1. Si in Fd-3m, #227, interstitial Co at the perfect 60° dislocation, Burgers vector 1/2⟨110⟩, line along ⟨110⟩, glide plane (111), core structure: glide set, with a 5/7 ring and its core atoms paired along the line, one defect per 15.4 Å of line: HSE06 on r2SCAN geometries (remark: the same calculation in r2SCAN missed its lab check) E_b to the dislocation (E_b > 0 attractive), E_F − E_VBM = 0.23 eV 0.22 eV, E_b to the dislocation (E_b > 0 attractive), E_F − E_VBM = 0.73 eV 0.22 eV
2. SiC in P6_3mc, #186, W on the Si sublattice at the C-terminated core of the Frank partial dislocation of vacancy character, 4H, 1/4[0001] Burgers vector, ⟨11-20⟩ line, (0001) fault, lowest core configuration found, one defect per 12.3 Å of dislocation line: r2SCAN (remark: this method missed its lab check in Si) E_b to the dislocation (E_b > 0 attractive), E_F − E_VBM = 0.57 eV 2.00 eV, E_b to the dislocation (E_b > 0 attractive), E_F − E_VBM = 1.74 eV 2.47 eV
3. Ge in Fd-3m, #227, iron interstitial at the 30° Shockley partial, Burgers vector 1/6⟨112⟩, line along ⟨110⟩, glide plane (111), core structure: glide set, with its core atoms paired along the line, one defect per 16.1 Å of line: HSE06 on r2SCAN geometries (remark: the same calculation in r2SCAN missed its lab check in Si; an electronic state is unsure) defect–dislocation binding energy at midgap E_F, q = -1 at the core and q = +1 in the bulk, positive for attraction 0.36 eV, defect–dislocation interaction energy at defect charge q = 0, with attraction counted as positive 0.72 eV
4. GaAs in F-43m, #216, Cu dopant on the Ga sublattice at the As-core Lomer dislocation (pure edge), Burgers vector 1/2⟨110⟩, line along ⟨110⟩, glide plane (001), core structure: 5/7 ring, one defect per 16.0 Å of line: r2SCAN (remark: this method missed its lab check in Si; the clean dislocation would itself be charged; includes the potential of a charged line, which depends on the cell; the crystal between the cell's cores is strongly sheared) defect–dislocation interaction energy at defect charge q = -2, with attraction counted as positive 1.25 eV
5. Ta in Im-3m, #229, Ni replacing Ta at a ⟨100⟩ dislocation of edge character, dislocation with b = ⟨100⟩ lying along ⟨011⟩ in the (011) slip plane, defect–image distance 9.3 Å along the line: RPBE on PBEsol geometries (remark: the same calculation in r2SCAN missed its lab check) binding energy to the dislocation (positive = attractive) 1.62 eV
6. W in Im-3m, #229, Ar replacing W at a ⟨100⟩ dislocation of edge character, dislocation with b = ⟨100⟩ lying along ⟨011⟩ in the (011) slip plane, defect–image distance 8.9 Å along the line: r2SCAN on PBEsol geometries (remark: this method missed its lab check) binding energy to the dislocation (positive = attractive) 4.50 eV
7. InP in F-43m, interstitial Li at the P core of the 30° Shockley partial, Burgers vector 1/6⟨112⟩, line along ⟨110⟩, glide plane (111), core structure: glide set, with its core atoms paired along the line, one defect per 16.7 Å of line: r2SCAN (remark: this method missed its lab check in Si; includes the potential of a charged line, which depends on the cell) E_b to the dislocation (E_b > 0 attractive), E_F − E_VBM = 0.49 eV -0.04 eV, E_b to the dislocation (E_b > 0 attractive), E_F − E_VBM = 0.99 eV 0.82 eV
8. GaP in F-43m, #216, hydrogen interstitial at the Ga-core 30-degree Shockley partial, Burgers vector 1/6⟨112⟩, line along ⟨110⟩, glide plane (111), core structure: glide set, with its core atoms paired along the line, one defect per 15.4 Å of line: HSE06 on r2SCAN geometries (remark: the same calculation in r2SCAN missed its lab check in Si; includes the potential of a charged line, which depends on the cell) defect–dislocation interaction energy at defect charge q = +1, with attraction counted as positive 1.65 eV
9. AlN in P6_3mc, #186, C_Al at an (a+c)-type threading mixed dislocation, b = 1/3⟨11-23⟩, line direction [0001], slip plane (1-100), lowest-energy core found, one defect every 10.0 Å along the line: r2SCAN (remark: this method missed its lab check in Si; may not be converged with the cell's size) defect–dislocation interaction energy at defect charge q = +1, with attraction counted as positive 4.46 eV, defect–dislocation interaction energy at defect charge q = 0, with attraction counted as positive 4.67 eV, defect–dislocation interaction energy at defect charge q = -1, with attraction counted as positive 5.25 eV
10. ZnO in P6_3mc, #186, Zn-site vacancy at the screw-type threading dislocation with Burgers vector c, b = [0001], line direction [0001], lowest-energy core found, one defect every 10.4 Å along the line: r2SCAN (remark: this method missed its lab check in Si) E_b to the dislocation (E_b > 0 attractive), E_F − E_VBM = 0.1 eV 3.55 eV, E_b to the dislocation (E_b > 0 attractive), E_F − E_VBM = 1.17 eV 1.91 eV
11. AlAs in F-43m, #216, zinc interstitial at the As-core 90-degree Shockley partial, Burgers vector 1/6⟨112⟩, line along ⟨110⟩, glide plane (111), core structure: glide set, with the double-period reconstruction, one defect per 16.1 Å of line: r2SCAN (remark: this method missed its lab check in Si; the core shifts or is rebuilt, so it depends on the defects' spacing; includes the potential of a charged line, which depends on the cell) defect–dislocation binding energy at midgap E_F, q = -2 at the core and q = +2 in the bulk, positive for attraction 2.35 eV